cubic VFe3 in Fm-3m by PBE => volume per atom 11.7 Å³ per atom
trigonal Fe3Cr5S12 in P-3 by r2SCAN => formation energy from the elements -0.82 eV atom⁻¹